{"compound": "Ca2IrPtGe4", "space_group": "Amm2", "method": "DFT-r2SCAN", "abs. cross section per particle volume (small sphere in water, 400–700 nm) [μm²/μm³]": 18, "abs. cross section per particle volume (small sphere in water, 700–1350 nm) [μm²/μm³]": 8.7}
{"compound": "Sr₂CaAg₉", "space_group": "R-3m", "method": "DFT-r2SCAN", "abs. cross section per particle volume (small sphere in water, 400–700 nm) [μm²/μm³]": 52, "abs. cross section per particle volume (small sphere in water, 700–1350 nm) [μm²/μm³]": 2.7}
{"compound": "Sr₂Ir₂Al₃", "space_group": "C2/m", "method": "DFT-r2SCAN", "abs. cross section per particle volume (small sphere in water, 400–700 nm) [μm²/μm³]": 23, "abs. cross section per particle volume (small sphere in water, 700–1350 nm) [μm²/μm³]": 7.0}
{"compound": "Ti₃NiIr₂GaAl₂", "space_group": "Amm2", "method": "DFT-r2SCAN", "abs. cross section per particle volume (small sphere in water, 400–700 nm) [μm²/μm³]": 10, "abs. cross section per particle volume (small sphere in water, 700–1350 nm) [μm²/μm³]": 2.6}
{"compound": "Ca₃Pd₄Zn₂", "space_group": "C2/m", "method": "DFT-r2SCAN", "abs. cross section per particle volume (small sphere in water, 400–700 nm) [μm²/μm³]": 28, "abs. cross section per particle volume (small sphere in water, 700–1350 nm) [μm²/μm³]": 7.7}
{"compound": "Ca2Ag3GaSn4", "space_group": "P-4m2", "method": "DFT-r2SCAN", "abs. cross section per particle volume (small sphere in water, 400–700 nm) [μm²/μm³]": 14, "abs. cross section per particle volume (small sphere in water, 700–1350 nm) [μm²/μm³]": 5.5}
{"compound": "Zr3IrS", "space_group": "Cmcm", "method": "DFT-r2SCAN", "abs. cross section per particle volume (small sphere in water, 400–700 nm) [μm²/μm³]": 17, "abs. cross section per particle volume (small sphere in water, 700–1350 nm) [μm²/μm³]": 4.3}
{"compound": "AgCuIn₂Se₄", "space_group": "I-42m", "method": "r2SCAN+rVV10", "abs. cross section per particle volume (small sphere in water, 400–700 nm) [μm²/μm³]": 8.0, "abs. cross section per particle volume (small sphere in water, 700–1350 nm) [μm²/μm³]": 2.8}
{"compound": "Ba₃Rh₇P₂", "space_group": "R-3m", "method": "DFT-r2SCAN", "abs. cross section per particle volume (small sphere in water, 400–700 nm) [μm²/μm³]": 17, "abs. cross section per particle volume (small sphere in water, 700–1350 nm) [μm²/μm³]": 6.1}
{"compound": "Fe₇Ir", "space_group": "I4/mmm", "method": "DFT-r2SCAN", "abs. cross section per particle volume (small sphere in water, 400–700 nm) [μm²/μm³]": 14, "abs. cross section per particle volume (small sphere in water, 700–1350 nm) [μm²/μm³]": 4.7}
{"compound": "SrScPt₂", "space_group": "P4/mmm", "method": "DFT-r2SCAN", "abs. cross section per particle volume (small sphere in water, 400–700 nm) [μm²/μm³]": 26, "abs. cross section per particle volume (small sphere in water, 700–1350 nm) [μm²/μm³]": 6.3}
{"compound": "Ca₃PdSn₅", "space_group": "P-62m", "method": "DFT-r2SCAN", "abs. cross section per particle volume (small sphere in water, 400–700 nm) [μm²/μm³]": 15, "abs. cross section per particle volume (small sphere in water, 700–1350 nm) [μm²/μm³]": 5.9}
{"compound": "GeP₃", "space_group": "Pmm2", "method": "DFT-r2SCAN", "abs. cross section per particle volume (small sphere in water, 400–700 nm) [μm²/μm³]": 8.5, "abs. cross section per particle volume (small sphere in water, 700–1350 nm) [μm²/μm³]": 1.9}
{"compound": "RhIn₃", "space_group": "Pnma", "method": "DFT-r2SCAN", "abs. cross section per particle volume (small sphere in water, 400–700 nm) [μm²/μm³]": 13, "abs. cross section per particle volume (small sphere in water, 700–1350 nm) [μm²/μm³]": 5.3}
{"compound": "CaTi₂Pd₉", "space_group": "P4/mmm", "method": "DFT-r2SCAN", "abs. cross section per particle volume (small sphere in water, 400–700 nm) [μm²/μm³]": 9.9, "abs. cross section per particle volume (small sphere in water, 700–1350 nm) [μm²/μm³]": 2.2}
{"compound": "Ca₂Rh₂InSn₃", "space_group": "Cm", "method": "DFT-r2SCAN", "abs. cross section per particle volume (small sphere in water, 400–700 nm) [μm²/μm³]": 19, "abs. cross section per particle volume (small sphere in water, 700–1350 nm) [μm²/μm³]": 7.7}
{"compound": "ScMg₄Ga₅", "space_group": "P4/mmm", "method": "DFT-r2SCAN", "abs. cross section per particle volume (small sphere in water, 400–700 nm) [μm²/μm³]": 12, "abs. cross section per particle volume (small sphere in water, 700–1350 nm) [μm²/μm³]": 1.7}
{"compound": "Mg₃Pd₂Ga₄", "space_group": "C2/m", "method": "DFT-r2SCAN", "abs. cross section per particle volume (small sphere in water, 400–700 nm) [μm²/μm³]": 12, "abs. cross section per particle volume (small sphere in water, 700–1350 nm) [μm²/μm³]": 4.0}
{"compound": "LaCuAsP", "space_group": "I4/mmm", "method": "DFT-r2SCAN", "abs. cross section per particle volume (small sphere in water, 400–700 nm) [μm²/μm³]": 14, "abs. cross section per particle volume (small sphere in water, 700–1350 nm) [μm²/μm³]": 6.4}
{"compound": "Pr₂Pt₂In", "space_group": "P4/mbm", "method": "DFT-r2SCAN", "abs. cross section per particle volume (small sphere in water, 400–700 nm) [μm²/μm³]": 16, "abs. cross section per particle volume (small sphere in water, 700–1350 nm) [μm²/μm³]": 7.0}
{"compound": "Y₅CuAu₄", "space_group": "P4/mmm", "method": "DFT-r2SCAN", "abs. cross section per particle volume (small sphere in water, 400–700 nm) [μm²/μm³]": 30, "abs. cross section per particle volume (small sphere in water, 700–1350 nm) [μm²/μm³]": 6.1}
{"compound": "Ba2PtAu3Sn4", "space_group": "P-4m2", "method": "DFT-r2SCAN", "abs. cross section per particle volume (small sphere in water, 400–700 nm) [μm²/μm³]": 23, "abs. cross section per particle volume (small sphere in water, 700–1350 nm) [μm²/μm³]": 6.2}
{"compound": "HfNi6Ga", "space_group": "P4/mmm", "method": "DFT-r2SCAN", "abs. cross section per particle volume (small sphere in water, 400–700 nm) [μm²/μm³]": 14, "abs. cross section per particle volume (small sphere in water, 700–1350 nm) [μm²/μm³]": 2.7}
{"compound": "ZrPd₅P", "space_group": "P4/mmm", "method": "DFT-r2SCAN", "abs. cross section per particle volume (small sphere in water, 400–700 nm) [μm²/μm³]": 13, "abs. cross section per particle volume (small sphere in water, 700–1350 nm) [μm²/μm³]": 3.0}
{"compound": "CeScSb", "space_group": "I4/mmm", "method": "r2SCAN+rVV10", "abs. cross section per particle volume (small sphere in water, 400–700 nm) [μm²/μm³]": 12, "abs. cross section per particle volume (small sphere in water, 700–1350 nm) [μm²/μm³]": 8.6}
{"compound": "Sc₂AlSi₂", "space_group": "P4/mbm", "method": "DFT-r2SCAN", "abs. cross section per particle volume (small sphere in water, 400–700 nm) [μm²/μm³]": 11, "abs. cross section per particle volume (small sphere in water, 700–1350 nm) [μm²/μm³]": 4.8}
{"compound": "Rh₅Cu₅B₂", "space_group": "F-43m", "method": "DFT-r2SCAN", "abs. cross section per particle volume (small sphere in water, 400–700 nm) [μm²/μm³]": 13, "abs. cross section per particle volume (small sphere in water, 700–1350 nm) [μm²/μm³]": 3.7}
{"compound": "LaNi₆Al₆", "space_group": "Immm", "method": "DFT-r2SCAN", "abs. cross section per particle volume (small sphere in water, 400–700 nm) [μm²/μm³]": 17, "abs. cross section per particle volume (small sphere in water, 700–1350 nm) [μm²/μm³]": 4.5}
{"compound": "Sc₂Pd₅In", "space_group": "Pbam", "method": "DFT-r2SCAN", "abs. cross section per particle volume (small sphere in water, 400–700 nm) [μm²/μm³]": 12, "abs. cross section per particle volume (small sphere in water, 700–1350 nm) [μm²/μm³]": 4.0}
{"compound": "WAlGe", "space_group": "I4mm", "method": "DFT-r2SCAN", "abs. cross section per particle volume (small sphere in water, 400–700 nm) [μm²/μm³]": 8.4, "abs. cross section per particle volume (small sphere in water, 700–1350 nm) [μm²/μm³]": 5.3}
{"compound": "ZrCuSiP", "space_group": "P4/nmm", "method": "DFT-r2SCAN", "abs. cross section per particle volume (small sphere in water, 400–700 nm) [μm²/μm³]": 12, "abs. cross section per particle volume (small sphere in water, 700–1350 nm) [μm²/μm³]": 4.9}
{"compound": "BaMg₁₂Au₆", "space_group": "R-3m", "method": "DFT-r2SCAN", "abs. cross section per particle volume (small sphere in water, 400–700 nm) [μm²/μm³]": 17, "abs. cross section per particle volume (small sphere in water, 700–1350 nm) [μm²/μm³]": 3.4}